According to ωB97M-V//ωB97X-D3(BJ), the gas-phase dissociation SiMe(OEt)2⁻ → Si(OEt)2 + CH3⁻ (remark: not checked against measurements) has a dissociation energy at 0 K of 2.79 eV.
At the ωB97M-V//ωB97X-D3(BJ) level, the gas-phase fragmentation of the rearranged TiH2⁺ cation to H⁺ and neutral TiH (remark: not checked against measurements) shows a dissociation energy at 0 K of 9.30 eV.
According to ωB97M-V//ωB97X-D3(BJ), the gas-phase dissociation MoCp2Me2⁻ → MoCp2Me⁻ + CH3 (remark: not checked against measurements) has a dissociation energy at 0 K of 1.31 eV.
According to ωB97M-V//ωB97X-D3(BJ), the gas-phase dissociation AlMe2⁺ → AlMe⁺ + CH3 (remark: not checked against measurements) has a dissociation energy at 0 K of 3.51 eV.
According to ωB97M-V//ωB97X-D3(BJ), O atom loss from gas-phase MoOCl3⁻ to give MoCl3⁻ (remark: not checked against measurements; unsure, as CCSD(T) disagrees) has a dissociation energy at 0 K of 6.53 eV.
According to ωB97M-V//ωB97X-D3(BJ), the gas-phase dissociation TiCl3(NEtMe)⁺ → TiCl2(NEtMe)⁺ (rearranged) + Cl (remark: not checked against measurements; the ion is at best metastable) has a dissociation energy at 0 K of 2.84 eV.
According to ωB97M-V//ωB97X-D3(BJ), the gas-phase reaction Y(SiH3)3⁻ → Y(SiH3)2⁻ + SiH3 (remark: not checked against measurements) has a dissociation energy at 0 K of 2.69 eV.
At the ωB97M-V//ωB97X-D3(BJ) level, the gas-phase dissociation InMe2(OSiH3)⁻ → InMe2 + SiH3O⁻ (remark: not checked against measurements) shows a dissociation energy at 0 K of 1.88 eV.
At the ωB97M-V//ωB97X-D3(BJ) level, the gas-phase dissociation TeH(NEtMe)⁺ → TeH + NEtMe⁺ (rearranged) (remark: not checked against measurements; the ion is at best metastable) shows a dissociation energy at 0 K of -0.63 eV.
According to ωB97M-V//ωB97X-D3(BJ), the dissociation of AsBr⁺ in vacuum into a neutral arsenic atom and a singly charged bromine cation (remark: not checked against measurements) has a dissociation energy at 0 K of 5.58 eV.
According to ωB97M-V//ωB97X-D3(BJ), the gas-phase dissociation SiHBr2I⁺ → SiHBr2⁺ + I (remark: not checked against measurements) has a dissociation energy at 0 K of 0.92 eV.
At the ωB97M-V//ωB97X-D3(BJ) level, the gas-phase dissociation ZrCl3(NMe2)⁺ → ZrCl2(NMe2) + Cl⁺ (remark: not checked against measurements; a structure keeps a stray imaginary mode) shows a dissociation energy at 0 K of 9.44 eV.
According to ωB97M-V//ωB97X-D3(BJ), the gas-phase reaction RhCl(OH)⁻ → Rh(OH) + Cl⁻ (remark: not checked against measurements) has a dissociation energy at 0 K of 2.47 eV.
At the ωB97M-V//ωB97X-D3(BJ) level, the dissociation of gaseous CuCl(PF3)⁻ into CuCl and PF3⁻ (remark: not checked against measurements) shows a dissociation energy at 0 K of 2.77 eV.
According to ωB97M-V//ωB97X-D3(BJ), the gas-phase dissociation In(tBu)2⁻ → In(tBu)⁻ + tBu (remark: not checked against measurements) has a dissociation energy at 0 K of 1.87 eV.
According to ωB97M-V//ωB97X-D3(BJ), the gas-phase dissociation GaMe2(CF3)⁻ → GaMe(CF3) + CH3⁻ (remark: not checked against measurements) has a dissociation energy at 0 K of 3.80 eV.
According to ωB97M-V//ωB97X-D3(BJ), the dissociation of Mo(OH)3⁺ into Mo(OH)2 and OH⁺ in the gas phase (remark: not checked against measurements; a ground state's spin is unsure) has a dissociation energy at 0 K of 9.91 eV.
At the ωB97M-V//ωB97X-D3(BJ) level, the gas-phase fragmentation of the rearranged SbHF2⁺ cation to F⁺ and neutral SbHF (remark: not checked against measurements) shows a dissociation energy at 0 K of 12.84 eV.
At the ωB97M-V//ωB97X-D3(BJ) level, the gas-phase dissociation YCp3⁻ → YCp2⁻ + Cp (remark: not checked against measurements; spin-contaminated; more diffuse functions might bind the anion more) shows a dissociation energy at 0 K of 4.11 eV.
At the ωB97M-V//ωB97X-D3(BJ) level, the gas-phase dissociation ZnCl(OH)⁺ → ZnCl⁺ + OH (remark: not checked against measurements) shows a dissociation energy at 0 K of 1.90 eV.
According to ωB97M-V//ωB97X-D3(BJ), the gas-phase dissociation InH2(tBu)⁻ → InH(tBu) + H⁻ (remark: not checked against measurements) has a dissociation energy at 0 K of 2.79 eV.
According to ωB97M-V//ωB97X-D3(BJ), the gas-phase dissociation ZnMe(OtBu)⁻ → ZnMe⁻ + OtBu (remark: not checked against measurements; the ion is at best metastable) has a dissociation energy at 0 K of 2.81 eV.
According to ωB97M-V//ωB97X-D3(BJ), the gas-phase dissociation isoprene⁺ → CH3CCH2 + C2H3⁺ (parent molecule: 2-methyl-1,3-butadiene) (remark: not checked against measurements) has a dissociation energy at 0 K of 4.68 eV.
At the ωB97M-V//ωB97X-D3(BJ) level, the gas-phase reaction RuBr2(CO)⁻ → RuBr2⁻ + CO (remark: not checked against measurements) shows a dissociation energy at 0 K of 1.54 eV.
According to ωB97M-V//ωB97X-D3(BJ), the gas-phase dissociation CHFBr2⁺ (rearranged) → CHFBr + Br⁺ (remark: not checked against measurements) has a dissociation energy at 0 K of 4.13 eV.
At the ωB97M-V//ωB97X-D3(BJ) level, the gas-phase dissociation SiEt2Cl2⁺ → SiEtCl2⁺ + C2H5 (remark: not checked against measurements) shows a dissociation energy at 0 K of 1.34 eV.
At the ωB97M-V//ωB97X-D3(BJ) level, the gas-phase dissociation Co(CO)(NO)(PH3)⁺ → Co(NO)(PH3)⁺ + CO (remark: not checked against measurements; unsure, as CCSD(T) disagrees; spin-contaminated; a ground state's spin is unsure) shows a dissociation energy at 0 K of 0.98 eV.
At the ωB97M-V//ωB97X-D3(BJ) level, the gas-phase dissociation Si2Me6⁺ → SiMe2(SiMe3)⁺ + CH3 (remark: not checked against measurements) shows a dissociation energy at 0 K of 1.96 eV.
According to ωB97M-V//ωB97X-D3(BJ), the gas-phase dissociation InMe2(CH2SiMe3)⁺ → InMe2⁺ + CH2SiMe3 (remark: not checked against measurements) has a dissociation energy at 0 K of 0.92 eV.
At the ωB97M-V//ωB97X-D3(BJ) level, ZnH⁺ formation from gaseous ZnH2⁺ by neutral loss of H (remark: not checked against measurements) shows a dissociation energy at 0 K of 0.57 eV.
At the ωB97M-V//ωB97X-D3(BJ) level, the gas-phase dissociation AlH3(PMe3)⁺ (in loosely held pieces) → AlH3 + PMe3⁺ (remark: not checked against measurements) shows a dissociation energy at 0 K of 1.00 eV.
According to ωB97M-V//ωB97X-D3(BJ), the gas-phase reaction ZrCl2Br⁻ → ZrClBr + Cl⁻ (remark: not checked against measurements; a ground state's spin is unsure; spin-contaminated) has a dissociation energy at 0 K of 3.13 eV.